DFT results

At the r2SCAN+U level, triclinic Cu1 Gd3 O6 (P1̄) shows a mass per unit volume of 7.84 g/cc and a signed distance to the hull of all other phases (positive above) of 27 meV/atom.
At the r²SCAN level, tetragonal As16 Be8 Ge7 Pt1 (I4̄) shows a mass per unit volume of 5.19 g/cc, a signed distance to the hull of all other phases (positive above) of 66 meV/atom, a cohesive energy of 3.61 eV/atom and a density of states at the Fermi level of 0.08 per eV per atom.
According to r2SCAN+rVV10, monoclinic N8 Zr7 (C2/m) has a mass per unit volume of 6.61 g/cc, a signed distance to the hull of all other phases (positive above) of 1 meV/atom, a cohesive energy of 7.31 eV/atom and a density of states at the Fermi level of 0.20 per eV per atom.
As measured, Bi2Al4O9 (Pbam) has a density of 6220 kg/m³. According to r²SCAN, Bi2Al4O9 (Pbam) has a mass per unit volume of 6.21 g/cc, a signed distance to the hull of all other phases (positive above) of -27 meV/atom and a cohesive energy of 5.63 eV/atom.
At the r²SCAN level, tetragonal Cu4 Hf3 (I4/mmm) shows a mass per unit volume of 11.77 g/cc, a signed distance to the hull of all other phases (positive above) of 38 meV/atom, a cohesive energy of 5.10 eV/atom and a density of states at the Fermi level of 0.37 per eV per atom.
At the r²SCAN level, trigonal Ca7 Mn1 O48 Ru16 (P3̄1m) shows a mass per unit volume of 5.05 g/cc, a signed distance to the hull of all other phases (positive above) of 29 meV/atom and a cohesive energy of 5.14 eV/atom.
According to r2SCAN+rVV10, MgCd2ZnSe4 (I-42m) has a mass per unit volume of 4.99 g/cc, a signed distance to the hull of all other phases (positive above) of 16 meV/atom and a cohesive energy of 3.04 eV/atom.
At the r²SCAN level, tetragonal Ga2 Mg1 Te4 (I4̄) shows a mass per unit volume of 4.89 g/cc, a signed distance to the hull of all other phases (positive above) of -7 meV/atom and a cohesive energy of 2.95 eV/atom.
According to r²SCAN, LiSrN (P42/mmc) has a mass per unit volume of 3.34 g/cc, a signed distance to the hull of all other phases (positive above) of -15 meV/atom and a cohesive energy of 3.33 eV/atom.
According to r²SCAN, orthorhombic N8 Ti15 V1 (Imm2) has a mass per unit volume of 5.02 g/cc, a signed distance to the hull of all other phases (positive above) of 15 meV/atom, a cohesive energy of 6.15 eV/atom and a density of states at the Fermi level of 0.45 per eV per atom.
At the r2SCAN+rVV10 level, tetragonal Ba1 Sb1 Tl2 (P4/mmm) shows a mass per unit volume of 8.54 g/cc, a signed distance to the hull of all other phases (positive above) of 64 meV/atom, a cohesive energy of 2.99 eV/atom and a density of states at the Fermi level of 0.32 per eV per atom.
According to r2SCAN+rVV10, monoclinic Al1 Cu1 S1 Te1 (Cc) has a mass per unit volume of 4.68 g/cc, a signed distance to the hull of all other phases (positive above) of 43 meV/atom and a cohesive energy of 4.01 eV/atom.
At the r²SCAN level, trigonal Al2 C2 Ca1 (P3̄m1) shows a mass per unit volume of 3.02 g/cc, a signed distance to the hull of all other phases (positive above) of -87 meV/atom and a cohesive energy of 5.25 eV/atom.
At the r²SCAN level, orthorhombic Au2 Ge2 Li1 Na1 (Imm2) shows a mass per unit volume of 8.30 g/cc, a signed distance to the hull of all other phases (positive above) of 6 meV/atom, a cohesive energy of 3.22 eV/atom and a density of states at the Fermi level of 0.25 per eV per atom.
Measurements on Ag1 In1 Se2 (I-42d) find a cohesive energy of 3.122 eV per atom (mass spectrometry). Measurements on Ag1 In1 Se2 (chalcopyrite, I-42d) find a density of 5.8 g/cm³. According to r²SCAN, rhombohedral Ag1 In1 Se2 (R3̄m) has a mass per unit volume of 7.00 g/cc, a signed distance to the hull of all other phases (positive above) of 66 meV/atom and a cohesive energy of 3.05 eV/atom.
According to r2SCANh, ZnHf4N3 (P63/mmc) has a mass per unit volume of 12.61 g/cc and a signed distance to the hull of all other phases (positive above) of 66 meV/atom.
Measurements on Co2P (C23, Pnma) find a density of 7.5 g/cm³. According to r²SCAN, orthorhombic Co₂P (NSP calculation) has a mass per unit volume of 7.98 g/cc, a cohesive energy of 4.64 eV/atom and a density of states at the Fermi level of 1.02 per eV per atom.
At the HSE06 level, tetragonal Na1 Nd1 O4 Ti1 (P4/nmm) shows a mass per unit volume of 5.16 g/cc and a signed distance to the hull of all other phases (positive above) of 13 meV/atom.
At the r2SCAN+rVV10 level, orthorhombic Ca2 Cd1 Sb2 (Pnma) shows a mass per unit volume of 4.95 g/cc, a signed distance to the hull of all other phases (positive above) of -36 meV/atom and a cohesive energy of 3.23 eV/atom.
As measured, Be2C (Fm-3m) has a density of 2.44 g/cm³ (ceramic, true specific gravity) and a cohesive energy of 5.12 eV per atom (cubic, atomization energy from thermochemical data at 298 K). At the r2SCAN+rVV10 level, antifluorite Be₂C shows a mass per unit volume of 2.46 g/cc, a signed distance to the hull of all other phases (positive above) of -282 meV/atom and a cohesive energy of 5.45 eV/atom.
At the r2SCAN+rVV10 level, tetragonal Br4 Cl2 Ge1 K2 (I4/mmm) shows a mass per unit volume of 3.52 g/cc, a signed distance to the hull of all other phases (positive above) of 31 meV/atom and a cohesive energy of 2.97 eV/atom.
According to r²SCAN, orthorhombic Ir1 Si1 Zr1 (Pnma) has a mass per unit volume of 10.75 g/cc, a signed distance to the hull of all other phases (positive above) of -117 meV/atom, a cohesive energy of 7.02 eV/atom and a density of states at the Fermi level of 0.57 per eV per atom.
At the r²SCAN level, ThRhSi3 (I4mm) shows a mass per unit volume of 7.93 g/cc, a signed distance to the hull of all other phases (positive above) of -15 meV/atom, a cohesive energy of 5.91 eV/atom and a density of states at the Fermi level of 0.31 per eV per atom.
At the r²SCAN level, apatite-type Ba₂La₃Si₃O₁₂F shows a mass per unit volume of 5.18 g/cc, a signed distance to the hull of all other phases (positive above) of -4 meV/atom and a cohesive energy of 6.63 eV/atom.
Measurements on GaSb (F-43m) find a density of 5.62 g/cm³ (zincblende) and a cohesive energy of 3 eV per atom (zincblende). According to r²SCAN, zinc-blende GaSb (F-43m) has a mass per unit volume of 5.52 g/cc, a signed distance to the hull of all other phases (positive above) of -235 meV/atom and a cohesive energy of 2.93 eV/atom.
At the r²SCAN level, Na2Te2O7 (Imma) shows a mass per unit volume of 5.01 g/cc, a signed distance to the hull of all other phases (positive above) of -51 meV/atom and a cohesive energy of 3.80 eV/atom.
According to LDA, Ti₂ZnN MAX phase has a mass per unit volume of 5.87 g/cc, a signed distance to the hull of all other phases (positive above) of 52 meV/atom and a density of states at the Fermi level of 0.51 per eV per atom.
At the r2SCAN+rVV10 level, hexagonal ordered W₀.₂₅Mo₀.₇₅Se₂ (P6̄m2) shows a mass per unit volume of 7.39 g/cc, a signed distance to the hull of all other phases (positive above) of 0 meV/atom and a cohesive energy of 4.72 eV/atom.
According to r²SCAN, Bi7FeAl8(BO3)16 (C2) has a mass per unit volume of 4.08 g/cc, a signed distance to the hull of all other phases (positive above) of 50 meV/atom and a cohesive energy of 6.01 eV/atom.
According to r²SCAN, FeRh6Al3 (P21/m) has a mass per unit volume of 9.30 g/cc, a signed distance to the hull of all other phases (positive above) of 83 meV/atom, a cohesive energy of 5.48 eV/atom and a density of states at the Fermi level of 0.49 per eV per atom.
According to r²SCAN, hexagonal La2 Ni12 P7 (P6̄) has a mass per unit volume of 7.39 g/cc, a signed distance to the hull of all other phases (positive above) of 60 meV/atom, a cohesive energy of 4.92 eV/atom and a density of states at the Fermi level of 0.44 per eV per atom.
According to r²SCAN, CaSbF5 (Cc) has a mass per unit volume of 3.67 g/cc, a signed distance to the hull of all other phases (positive above) of 61 meV/atom and a cohesive energy of 4.44 eV/atom.